Compound & Symmetry & Case & Theory & Remark & Result & observed \\
\hline
PbMgSeTe & P2/m & - & PET-OMat-S (machine-learned potential) & - & Voigt–Reuss–Hill shear modulus 23.52 GPa; E_VRH 60.24 GPa; Hill-averaged Poisson ratio 0.281; longitudinal wave velocity of the polycrystalline aggregate 3.463 km s⁻¹; isotropic aggregate V_S 1.913 km s⁻¹; Θ_D (elastic) 208.2 K & - \\
Sn3Ti3Ta2Zr & No. 38 & with the lattice vectors of Hf2ZrTi3Sn3 & PET-MAD-S 1.6 (machine-learned potential) & - & Voigt–Reuss–Hill shear modulus 34.90 GPa; E_VRH 94.22 GPa; Hill-averaged Poisson ratio 0.350; longitudinal wave velocity of the polycrystalline aggregate 4.219 km s⁻¹; isotropic aggregate V_S 2.027 km s⁻¹; Θ_D (elastic) 247.1 K & - \\
Pb7SSe5Te & No. 160 & - & PET-OMAD-S (machine-learned potential) & - & Voigt–Reuss–Hill shear modulus 22.23 GPa; E_VRH 57.70 GPa; C11 76.85 GPa; C12 25.49 GPa; C13 40.56 GPa; C33 61.19 GPa & - \\
PbP2O6F2 & No. 147 & - & SevenNet-0+D3(BJ) (machine-learned potential) & doubtful: it relaxed to a cell whose proportions differ from the given one's by over 8% & Voigt–Reuss–Hill shear modulus 10.58 GPa; E_VRH 24.66 GPa; C11 52.45 GPa; C12 9.79 GPa; C13 4.10 GPa; C33 8.60 GPa & - \\
Ru3V & No. 221 & - & MACE-MPA-0 (machine-learned potential) & - & Voigt–Reuss–Hill shear modulus 112.5 GPa; E_VRH 295.4 GPa; C11 361.8 GPa; C12 212.8 GPa; C44 148.4 GPa; Hill-averaged Poisson ratio 0.312 & - \\
V2NiSi2 & No. 127 & - & SevenNet-0 (machine-learned potential) & - & Voigt–Reuss–Hill shear modulus 71.16 GPa; E_VRH 191.7 GPa; C11 314.2 GPa; C12 177.5 GPa; C13 177.7 GPa; C33 223.4 GPa & - \\
FeIr2 & Fmmm & - & PET-OMat-S (machine-learned potential) & - & Voigt–Reuss–Hill shear modulus 193.2 GPa; E_VRH 475.0 GPa; Hill-averaged Poisson ratio 0.229; longitudinal wave velocity of the polycrystalline aggregate 5.457 km s⁻¹; isotropic aggregate V_S 3.234 km s⁻¹; Θ_D (elastic) 451.3 K & - \\
Ru7Pt & P-6m2 & - & MACE-MPA-0 (machine-learned potential) & - & Voigt–Reuss–Hill shear modulus 183.5 GPa; E_VRH 464.3 GPa; C11 627.0 GPa; C12 203.2 GPa; C13 183.7 GPa; C33 578.9 GPa & - \\
TaYN2O & No. 46 & - & MACE-MPA-0 (machine-learned potential) & - & Voigt–Reuss–Hill shear modulus 101.9 GPa; E_VRH 259.5 GPa; ΔE (vs. Fmmm phase) -52.74 meV/atom; Hill-averaged Poisson ratio 0.274; longitudinal wave velocity of the polycrystalline aggregate 6.318 km s⁻¹; isotropic aggregate V_S 3.527 km s⁻¹ & - \\
Ni3Cu4 & R3m & - & PET-OMat-S (machine-learned potential) & - & Voigt–Reuss–Hill shear modulus 69.74 GPa; E_VRH 183.9 GPa; C11 292.8 GPa; C12 119.5 GPa; C13 99.24 GPa; C33 301.8 GPa & - \\
SiC & P3m1 & - & PET-OMat-S (machine-learned potential) & - & Voigt–Reuss–Hill shear modulus 172.0 GPa; E_VRH 396.6 GPa; C11 471.9 GPa; C12 85.22 GPa; C13 23.34 GPa; C33 506.1 GPa & SiC (6H, P63mc): Young's modulus = 448 GPa; SiC (phase not stated): shear modulus = 181 GPa (ceramic, 99.99% pure) \\
PbTi3O & No. 63 & - & SevenNet-0 (machine-learned potential) & doubtful: it relaxed to a cell whose proportions differ from the given one's by over 8% & Voigt–Reuss–Hill shear modulus 36.11 GPa; E_VRH 99.03 GPa; Hill-averaged Poisson ratio 0.371; longitudinal wave velocity of the polycrystalline aggregate 4.738 km s⁻¹; isotropic aggregate V_S 2.146 km s⁻¹; Θ_D (elastic) 288.7 K & - \\
Fe2CrSi3 & No. 65 & - & PET-OMat-S (machine-learned potential) & - & Voigt–Reuss–Hill shear modulus 61.95 GPa; E_VRH 162.7 GPa; Hill-averaged Poisson ratio 0.313; longitudinal wave velocity of the polycrystalline aggregate 6.645 km s⁻¹; isotropic aggregate V_S 3.467 km s⁻¹; Θ_D (elastic) 487.2 K & - \\
AuEuP & No. 119 & - & PET-OMat-S (machine-learned potential) & - & Voigt–Reuss–Hill shear modulus 33.23 GPa; E_VRH 85.84 GPa; C11 109.5 GPa; C12 40.48 GPa; C13 46.30 GPa; C33 136.9 GPa & - \\
ZnCu2SiS2Se2 & No. 1 & - & PET-OMat-S (machine-learned potential) & - & Voigt–Reuss–Hill shear modulus 31.93 GPa; E_VRH 83.27 GPa; Hill-averaged Poisson ratio 0.304; longitudinal wave velocity of the polycrystalline aggregate 4.965 km s⁻¹; isotropic aggregate V_S 2.636 km s⁻¹; Θ_D (elastic) 323.1 K & - \\
Zn3NaRbO4 & No. 8 & - & MACE-MPA-0 (machine-learned potential) & - & Voigt–Reuss–Hill shear modulus 31.63 GPa; E_VRH 82.83 GPa; Hill-averaged Poisson ratio 0.309; longitudinal wave velocity of the polycrystalline aggregate 4.945 km s⁻¹; isotropic aggregate V_S 2.598 km s⁻¹; Θ_D (elastic) 354.6 K & - \\
ZnMgBa2N & No. 123 & - & SevenNet-l3i5 (machine-learned potential) & - & Voigt–Reuss–Hill shear modulus 15.90 GPa; E_VRH 39.52 GPa; C11 44.12 GPa; C12 7.03 GPa; C13 16.51 GPa; C33 73.28 GPa & - \\
HfAgSi2 & P4/nmm & - & PET-OMat-S (machine-learned potential) & - & Voigt–Reuss–Hill shear modulus 61.23 GPa; E_VRH 157.2 GPa; C11 193.6 GPa; C12 129.3 GPa; C13 78.79 GPa; C33 153.1 GPa & - \\
CdAg2S2 & No. 14 & - & r²SCAN & - & Voigt–Reuss–Hill shear modulus 8.60 GPa; E_VRH 24.76 GPa; Hill-averaged Poisson ratio 0.439; longitudinal wave velocity of the polycrystalline aggregate 3.540 km s⁻¹; isotropic aggregate V_S 1.167 km s⁻¹ & - \\
Sc4CSeS & Imma & - & PET-MAD-S 1.6 (machine-learned potential) & - & Voigt–Reuss–Hill shear modulus 72.05 GPa; E_VRH 167.3 GPa; Hill-averaged Poisson ratio 0.161; longitudinal wave velocity of the polycrystalline aggregate 6.997 km s⁻¹; isotropic aggregate V_S 4.447 km s⁻¹; Θ_D (elastic) 538.8 K & - \\
In2TeSe & No. 156 & - & PET-OMat-S+D3(BJ) (machine-learned potential) & - & Voigt–Reuss–Hill shear modulus 13.90 GPa; E_VRH 35.56 GPa; C11 55.01 GPa; C12 21.30 GPa; C13 15.34 GPa; C33 35.25 GPa & - \\
MnFe8Pt3 & P2/m & - & GGA-PBEsol & not the ground state; doubtful: the cells may differ in a second way, such as a distortion that only some of them made, so their differences needn't come from the stated change & Voigt–Reuss–Hill shear modulus 49.79 GPa; E_VRH 135.1 GPa & - \\
AuPtTaMg & No. 119 & - & PET-OMat-S (machine-learned potential) & - & Voigt–Reuss–Hill shear modulus 50.61 GPa; E_VRH 133.7 GPa; Γ-point frequency of the computational cell's topmost phonon branch 330.6 cm⁻¹; energy relative to the P4mm ordering 7.565 meV/atom; Hill-averaged Poisson ratio 0.321; longitudinal wave velocity of the polycrystalline aggregate 3.627 km s⁻¹ & - \\
TiFeBiSrO6 & No. 146 & - & r²SCAN & not the ground state & Voigt–Reuss–Hill shear modulus 58.31 GPa; E_VRH 150.7 GPa; C11 252.8 GPa; C12 109.6 GPa; C13 52.14 GPa; C33 183.0 GPa & - \\